Relaxed structures from a DFT study of interstitial Hf at the Lomer edge dislocation in Si (Fd-3m)

They can include metastable forms and reference structures, such as a clean host or a free molecule. Learned potentials proposed many of the starting structures, and made any amorphous part.

The defect in the dipole's cell (HfSi560, charge +1, net moment 1 μB), relaxed in r2SCAN:
561
Lattice="19.118 -19.3038 -1.9265 19.1181 19.3038 1.9234 0 0 15.3992" pbc="T T T"
Si 29.513 -4.63 -0.065
Si 19.204 -17.247 -0.002
Si 21.221 -15.864 -0.003
Si 17.395 -15.84 -0.002
Si 15.891 -11.686 -0.001
Si 19.627 -11.74 -0.002
Si 23.469 -11.73 -0.002
Si 12.124 -11.563 -0.001
Si 25.455 -10.37 -0.004
Si 10.194 -10.297 -0.001
Si 14.047 -10.299 -0.001
Si 17.78 -10.322 -0.002
Si 21.55 -10.344 -0.004
Si 8.277 -6.476 -0.001
Si 12.114 -6.476 -0.002
Si 15.82 -6.315 -0.002
Si 19.52 -6.195 -0.004
Si 23.381 -6.173 0.006
Si 27.442 -6.072 -0.037
Si 31.376 -6.118 -0.028
Si 10.195 -5.24 -0.002
Si 6.497 -5.025 -0.001
Si 13.894 -5.025 -0.002
Si 17.566 -4.813 -0.003
Si 21.379 -4.796 -0.004
Si 33.392 -4.754 -0.011
Si 25.208 -4.671 0.007
Si 9 -1.246 -0.002
Si 11.38 -1.247 -0.002
Si 5.417 -0.765 -0.001
Si 14.958 -0.763 -0.004
Si 1.553 -0.708 -0.002
Si 18.815 -0.7 -0.008
Si 35.924 -0.667 -0.005
Si 22.655 -0.612 -0.039
Si 26.524 -0.488 -0.033
Si 31.991 -0.535 -0.016
Si 18.863 -18.591 1.924
Si 17.581 -14.485 1.923
Si 21.397 -14.494 1.923
Si 19.533 -13.106 1.923
Si 23.399 -13.133 1.922
Si 15.822 -13 1.923
Si 10.196 -9.016 1.924
Si 14.048 -9.015 1.923
Si 17.78 -8.986 1.923
Si 21.546 -8.956 1.922
Si 25.451 -8.936 1.922
Si 29.356 -8.947 1.922
Si 8.266 -7.75 1.924
Si 12.126 -7.75 1.924
Si 15.89 -7.625 1.924
Si 19.623 -7.56 1.923
Si 23.471 -7.576 1.922
Si 27.415 -7.53 1.922
Hf 27.352 -4.294 1.921
Si 10.189 -3.996 1.924
Si 6.588 -3.726 1.924
Si 13.788 -3.728 1.924
Si 17.343 -3.463 1.923
Si 21.115 -3.439 1.923
Si 33.575 -3.371 1.922
Si 24.798 -3.276 1.922
Si 29.734 -3.272 1.922
Si 8.505 -2.478 1.924
Si 11.872 -2.479 1.924
Si 4.999 -2.097 1.925
Si 15.37 -2.095 1.923
Si 19.129 -2.038 1.923
Si 35.635 -2.025 1.922
Si 22.838 -1.917 1.923
Si 31.745 -1.895 1.922
Si 26.644 -1.762 1.923
Si 7.94 1.896 1.924
Si 12.44 1.896 1.923
Si 3.942 2.023 1.924
Si 16.436 2.027 1.923
Si 20.283 2.074 1.923
Si 24.067 2.128 1.923
Si 34.527 2.103 1.922
Si 27.608 2.482 1.922
Si 30.988 2.462 1.923
Si 10.19 3.112 1.923
Si 6.047 3.345 1.923
Si 14.333 3.345 1.923
Si 18.272 3.448 1.923
Si 22.091 3.482 1.923
Si 25.687 3.728 1.923
Si 32.913 3.71 1.922
Si 29.306 3.986 1.922
Si 8.263 7.482 1.923
Si 12.141 7.477 1.921
Si 16.047 7.563 1.922
Si 19.88 7.566 1.923
Si 23.615 7.622 1.922
Si 27.381 7.742 1.923
Si 10.204 8.918 1.919
Si 14.072 8.922 1.918
Si 17.961 8.957 1.922
Si 21.728 8.984 1.922
Si 25.459 9.007 1.923
Si 23.691 12.989 1.922
Si 16.152 13.122 1.918
Si 19.998 13.103 1.921
Si 18.142 14.494 1.921
Si 21.944 14.487 1.923
Si 19.205 -17.247 3.849
Si 21.221 -15.864 3.848
Si 17.396 -15.84 3.849
Si 15.89 -11.686 3.848
Si 19.627 -11.74 3.848
Si 23.469 -11.73 3.847
Si 12.125 -11.564 3.848
Si 25.455 -10.37 3.848
Si 10.195 -10.296 3.849
Si 14.048 -10.299 3.848
Si 17.78 -10.323 3.848
Si 21.55 -10.344 3.848
Si 8.278 -6.476 3.85
Si 12.114 -6.476 3.849
Si 15.82 -6.315 3.85
Si 19.52 -6.195 3.849
Si 23.382 -6.173 3.838
Si 10.195 -5.24 3.849
Si 6.498 -5.025 3.85
Si 13.894 -5.025 3.85
Si 17.566 -4.814 3.849
Si 21.379 -4.796 3.85
Si 25.209 -4.671 3.837
Si 9.001 -1.246 3.849
Si 11.38 -1.246 3.85
Si 35.924 -0.667 3.849
Si 7.548 0.546 3.849
Si 12.829 0.547 3.85
Si 3.612 0.67 3.85
Si 34.119 0.77 3.848
Si 28.09 1.223 3.831
Si 30.483 1.216 3.838
Si 10.194 4.572 3.849
Si 6.171 4.742 3.849
Si 14.216 4.74 3.849
Si 25.603 5.024 3.85
Si 33.012 5.014 3.845
Si 29.309 5.231 3.847
Si 8.234 6.035 3.849
Si 12.156 6.033 3.849
Si 16.108 6.167 3.849
Si 19.967 6.204 3.849
Si 23.677 6.313 3.849
Si 27.39 6.468 3.848
Si 31.23 6.466 3.847
Si 14.094 10.345 3.849
Si 17.973 10.342 3.849
Si 21.734 10.317 3.848
Si 25.462 10.29 3.848
Si 16.062 11.729 3.849
Si 19.893 11.74 3.848
Si 23.621 11.679 3.848
Si 12.179 11.786 3.849
Si 22.14 15.841 3.848
Si 18.341 15.859 3.849
Si 20.339 17.251 3.848
Si 27.442 -6.072 3.881
Si 31.376 -6.118 3.872
Si 33.391 -4.754 3.855
Si 29.513 -4.629 3.91
Si 5.417 -0.765 3.85
Si 14.958 -0.762 3.85
Si 1.553 -0.708 3.851
Si 18.815 -0.7 3.854
Si 22.654 -0.611 3.886
Si 26.524 -0.488 3.878
Si 31.991 -0.535 3.861
Si 16.76 0.676 3.851
Si 20.604 0.743 3.859
Si 24.454 0.83 3.878
Si 18.105 4.813 3.85
Si 21.915 4.831 3.852
Si 18.858 -18.591 5.774
Si 17.582 -14.485 5.773
Si 21.398 -14.493 5.773
Si 19.533 -13.105 5.773
Si 23.399 -13.131 5.773
Si 15.821 -13 5.771
Si 10.195 -9.017 5.774
Si 14.046 -9.017 5.774
Si 17.777 -8.988 5.774
Si 21.546 -8.951 5.771
Si 25.44 -8.931 5.768
Si 29.334 -8.928 5.771
Si 8.266 -7.75 5.775
Si 12.125 -7.751 5.774
Si 15.888 -7.627 5.775
Si 19.619 -7.562 5.774
Si 23.463 -7.562 5.775
Si 27.379 -7.49 5.819
Si 10.193 -3.994 5.774
Si 6.586 -3.724 5.775
Si 13.8 -3.725 5.774
Si 17.376 -3.459 5.774
Si 21.197 -3.429 5.776
Si 25.135 -3.3 5.779
Si 33.488 -3.347 5.775
Si 29.347 -3.084 5.764
Si 8.505 -2.478 5.774
Si 11.88 -2.479 5.774
Si 4.993 -2.098 5.775
Si 15.39 -2.096 5.774
Si 19.179 -2.046 5.774
Si 23.02 -1.996 5.783
Si 35.588 -2.02 5.773
Si 27.039 -1.878 5.752
Si 31.601 -1.889 5.779
Si 7.94 1.896 5.774
Si 12.44 1.897 5.775
Si 3.943 2.024 5.775
Si 16.435 2.027 5.777
Si 20.279 2.076 5.786
Si 24.058 2.137 5.8
Si 34.529 2.102 5.774
Si 27.611 2.463 5.763
Si 30.991 2.458 5.762
Si 10.19 3.112 5.775
Si 6.047 3.345 5.774
Si 14.333 3.345 5.776
Si 18.27 3.449 5.779
Si 22.084 3.489 5.787
Si 25.694 3.721 5.774
Si 32.914 3.709 5.767
Si 29.303 3.977 5.765
Si 8.263 7.482 5.774
Si 12.141 7.477 5.776
Si 16.047 7.564 5.776
Si 19.881 7.567 5.776
Si 23.615 7.623 5.774
Si 27.382 7.743 5.772
Si 10.204 8.918 5.779
Si 14.072 8.922 5.78
Si 17.961 8.957 5.776
Si 21.728 8.984 5.774
Si 25.46 9.007 5.773
Si 23.692 12.989 5.773
Si 16.152 13.122 5.779
Si 19.998 13.103 5.775
Si 18.142 14.494 5.776
Si 21.944 14.487 5.774
Si 19.205 -17.247 7.698
Si 21.221 -15.863 7.697
Si 17.396 -15.84 7.698
Si 15.888 -11.689 7.698
Si 19.628 -11.738 7.697
Si 23.469 -11.726 7.696
Si 12.123 -11.569 7.699
Si 25.452 -10.363 7.701
Si 10.196 -10.297 7.699
Si 14.045 -10.302 7.699
Si 17.777 -10.325 7.698
Si 21.55 -10.341 7.697
Si 8.275 -6.475 7.699
Si 12.113 -6.476 7.699
Si 15.821 -6.313 7.699
Si 19.522 -6.194 7.698
Si 23.388 -6.158 7.697
Si 27.351 -5.998 7.707
Si 31.29 -6.034 7.696
Si 10.194 -5.239 7.699
Si 6.494 -5.025 7.699
Si 13.894 -5.026 7.699
Si 17.569 -4.816 7.698
Si 21.383 -4.802 7.698
Si 25.273 -4.724 7.693
Si 33.353 -4.742 7.699
Si 29.329 -4.557 7.691
Si 9.002 -1.245 7.699
Si 11.383 -1.246 7.699
Si 5.415 -0.765 7.7
Si 14.967 -0.764 7.699
Si 1.548 -0.709 7.7
Si 18.835 -0.704 7.7
Si 35.915 -0.666 7.698
Si 22.7 -0.648 7.705
Si 26.653 -0.541 7.694
Si 31.976 -0.538 7.702
Si 7.548 0.546 7.699
Si 12.834 0.546 7.699
Si 3.61 0.67 7.7
Si 16.772 0.672 7.699
Si 20.638 0.724 7.701
Si 24.513 0.776 7.699
Si 34.109 0.769 7.698
Si 28.117 1.241 7.695
Si 30.5 1.237 7.696
Si 10.193 4.573 7.7
Si 6.171 4.744 7.699
Si 14.215 4.741 7.702
Si 18.103 4.815 7.703
Si 21.913 4.834 7.709
Si 25.608 5.023 7.697
Si 33.012 5.012 7.693
Si 29.309 5.225 7.692
Si 8.233 6.037 7.7
Si 12.155 6.034 7.702
Si 16.107 6.168 7.703
Si 19.965 6.207 7.704
Si 23.68 6.311 7.698
Si 27.394 6.468 7.697
Si 31.229 6.462 7.694
Si 14.09 10.341 7.715
Si 17.97 10.345 7.701
Si 21.733 10.318 7.7
Si 25.462 10.29 7.699
Si 16.057 11.727 7.705
Si 19.892 11.739 7.701
Si 23.621 11.679 7.699
Si 12.177 11.782 7.725
Si 22.127 15.843 7.699
Si 18.308 15.867 7.7
Si 20.321 17.252 7.699
Si 18.858 -18.591 9.622
Si 17.582 -14.484 9.622
Si 21.398 -14.492 9.622
Si 19.534 -13.104 9.622
Si 23.399 -13.13 9.622
Si 15.821 -13.001 9.625
Si 10.195 -9.017 9.623
Si 14.046 -9.016 9.622
Si 17.777 -8.987 9.623
Si 21.547 -8.95 9.622
Si 25.448 -8.92 9.622
Si 29.317 -8.914 9.622
Si 12.125 -7.75 9.623
Si 8.265 -7.75 9.624
Si 15.888 -7.627 9.623
Si 19.62 -7.562 9.622
Si 23.464 -7.562 9.622
Si 27.378 -7.469 9.622
Si 10.193 -3.994 9.624
Si 6.585 -3.724 9.624
Si 13.801 -3.725 9.623
Si 17.38 -3.459 9.622
Si 21.204 -3.43 9.622
Si 25.151 -3.325 9.622
Si 33.475 -3.341 9.622
Si 29.322 -3.095 9.622
Si 8.505 -2.478 9.623
Si 11.881 -2.479 9.624
Si 4.991 -2.098 9.624
Si 15.393 -2.097 9.623
Si 19.186 -2.049 9.623
Si 23.04 -2.008 9.622
Si 35.581 -2.02 9.622
Si 27.051 -1.887 9.622
Si 31.582 -1.892 9.622
Si 7.94 1.896 9.624
Si 12.443 1.896 9.623
Si 3.942 2.023 9.624
Si 16.441 2.025 9.624
Si 20.293 2.066 9.622
Si 24.094 2.107 9.623
Si 34.528 2.103 9.621
Si 27.618 2.473 9.621
Si 30.999 2.471 9.622
Si 10.191 3.111 9.624
Si 6.046 3.345 9.624
Si 14.336 3.343 9.625
Si 18.281 3.442 9.622
Si 22.106 3.468 9.623
Si 25.699 3.722 9.622
Si 32.921 3.716 9.622
Si 29.31 3.985 9.622
Si 8.259 7.487 9.624
Si 12.134 7.486 9.625
Si 16.045 7.564 9.63
Si 19.876 7.573 9.624
Si 23.617 7.622 9.623
Si 27.385 7.741 9.623
Si 10.195 8.93 9.628
Si 14.071 8.921 9.636
Si 17.957 8.96 9.626
Si 21.729 8.983 9.624
Si 25.462 9.006 9.623
Si 23.686 12.991 9.623
Si 16.124 13.134 9.625
Si 19.986 13.108 9.624
Si 18.124 14.497 9.624
Si 21.936 14.487 9.623
Si 19.205 -17.247 11.547
Si 21.221 -15.863 11.547
Si 17.396 -15.839 11.546
Si 15.89 -11.687 11.549
Si 19.628 -11.738 11.548
Si 23.469 -11.726 11.547
Si 12.124 -11.564 11.548
Si 25.452 -10.363 11.543
Si 10.195 -10.297 11.548
Si 14.047 -10.299 11.548
Si 17.779 -10.323 11.548
Si 21.55 -10.342 11.547
Si 8.275 -6.475 11.549
Si 12.113 -6.476 11.548
Si 15.82 -6.314 11.547
Si 19.521 -6.194 11.546
Si 23.388 -6.158 11.546
Si 27.351 -5.998 11.537
Si 31.29 -6.034 11.549
Si 10.194 -5.24 11.548
Si 6.494 -5.025 11.548
Si 13.894 -5.026 11.548
Si 17.569 -4.816 11.547
Si 21.383 -4.802 11.546
Si 33.353 -4.741 11.545
Si 9.002 -1.245 11.548
Si 11.383 -1.246 11.548
Si 5.415 -0.765 11.549
Si 14.967 -0.764 11.547
Si 1.548 -0.709 11.548
Si 18.835 -0.704 11.546
Si 35.915 -0.666 11.545
Si 22.699 -0.648 11.539
Si 31.976 -0.538 11.542
Si 7.548 0.545 11.548
Si 12.834 0.546 11.548
Si 3.61 0.67 11.549
Si 16.772 0.671 11.547
Si 20.638 0.724 11.543
Si 24.513 0.776 11.546
Si 34.109 0.769 11.544
Si 28.117 1.241 11.548
Si 30.5 1.237 11.549
Si 10.192 4.573 11.548
Si 6.171 4.744 11.548
Si 14.214 4.743 11.547
Si 18.107 4.81 11.544
Si 21.914 4.834 11.538
Si 25.609 5.022 11.547
Si 8.232 6.038 11.548
Si 12.151 6.037 11.548
Si 16.112 6.16 11.547
Si 19.967 6.205 11.543
Si 23.681 6.31 11.547
Si 27.394 6.467 11.548
Si 31.229 6.461 11.549
Si 17.962 10.349 11.549
Si 21.729 10.319 11.547
Si 25.461 10.291 11.547
Si 14.066 10.369 11.549
Si 16.046 11.734 11.549
Si 19.886 11.741 11.548
Si 23.618 11.679 11.547
Si 12.14 11.826 11.549
Si 22.124 15.843 11.548
Si 18.302 15.867 11.548
Si 20.317 17.251 11.548
Si 25.273 -4.724 11.55
Si 29.328 -4.557 11.553
Si 26.654 -0.541 11.551
Si 33.012 5.012 11.551
Si 29.309 5.224 11.552
Si 27.379 -7.49 13.424
Si 24.058 2.137 13.446
Si 18.863 -18.591 13.472
Si 17.581 -14.485 13.472
Si 21.397 -14.493 13.472
Si 19.533 -13.106 13.472
Si 23.399 -13.132 13.471
Si 15.822 -13 13.474
Si 10.195 -9.017 13.473
Si 14.046 -9.015 13.472
Si 17.777 -8.987 13.472
Si 21.546 -8.952 13.473
Si 25.44 -8.931 13.475
Si 29.334 -8.928 13.472
Si 8.265 -7.75 13.473
Si 12.124 -7.75 13.473
Si 15.888 -7.626 13.472
Si 19.619 -7.561 13.471
Si 23.463 -7.562 13.469
Si 10.193 -3.994 13.473
Si 6.586 -3.725 13.473
Si 13.8 -3.725 13.472
Si 17.376 -3.459 13.471
Si 21.197 -3.429 13.469
Si 25.134 -3.3 13.464
Si 33.488 -3.346 13.469
Si 29.346 -3.084 13.481
Si 8.505 -2.479 13.472
Si 11.88 -2.479 13.473
Si 4.993 -2.098 13.473
Si 15.39 -2.096 13.472
Si 19.179 -2.046 13.471
Si 23.02 -1.996 13.461
Si 35.588 -2.02 13.47
Si 27.039 -1.878 13.492
Si 31.601 -1.889 13.465
Si 7.94 1.896 13.473
Si 12.44 1.896 13.472
Si 3.943 2.024 13.473
Si 16.435 2.027 13.469
Si 20.28 2.075 13.461
Si 34.529 2.103 13.469
Si 27.611 2.462 13.481
Si 30.991 2.458 13.483
Si 10.19 3.112 13.472
Si 6.046 3.345 13.473
Si 14.332 3.344 13.471
Si 18.272 3.446 13.469
Si 22.084 3.488 13.46
Si 25.694 3.721 13.471
Si 32.914 3.709 13.477
Si 29.303 3.977 13.479
Si 8.259 7.487 13.473
Si 12.134 7.485 13.472
Si 16.047 7.561 13.466
Si 19.88 7.566 13.47
Si 23.615 7.623 13.47
Si 27.382 7.742 13.472
Si 10.195 8.93 13.468
Si 14.072 8.919 13.461
Si 17.96 8.955 13.47
Si 21.727 8.984 13.47
Si 25.46 9.007 13.471
Si 23.686 12.991 13.472
Si 16.124 13.135 13.472
Si 19.986 13.107 13.472
Si 18.124 14.496 13.472
Si 21.936 14.487 13.472
Si 7.548 0.546 15.398
Si 12.829 0.547 15.397
Si 3.612 0.67 15.398
Si 16.76 0.676 15.395
Si 20.605 0.741 15.387
Si 24.454 0.83 15.367
Si 34.119 0.77 15.394
Si 28.09 1.223 15.413
Si 30.483 1.216 15.407
Si 10.193 4.573 15.397
Si 6.171 4.743 15.398
Si 14.216 4.74 15.396
Si 18.105 4.813 15.395
Si 21.915 4.83 15.394
Si 25.603 5.024 15.394
Si 33.012 5.015 15.398
Si 29.309 5.232 15.397
Si 8.233 6.037 15.396
Si 12.156 6.034 15.395
Si 16.108 6.167 15.395
Si 19.967 6.204 15.396
Si 23.677 6.312 15.395
Si 27.39 6.468 15.397
Si 31.23 6.466 15.396
Si 14.091 10.34 15.382
Si 17.971 10.342 15.394
Si 21.733 10.317 15.396
Si 25.461 10.29 15.396
Si 16.058 11.725 15.391
Si 19.892 11.738 15.396
Si 23.62 11.678 15.396
Si 12.177 11.781 15.371
Si 22.127 15.843 15.397
Si 18.308 15.866 15.397
Si 20.321 17.252 15.396
